Simulation summary

Compound  Symmetry  Case  Theory  Transition level above valence band (+1/0) [eV]  Transition level below conduction band (+1/0) [eV]  Transition level above valence band (0/-1) [eV]  Transition level below conduction band (0/-1) [eV]
AlHg2AgTe4  I-42m  Ni on the Al site (Ni_Al)  r2SCAN+rVV10 with HSE06 band edges  0.12  0.85  0.44  0.52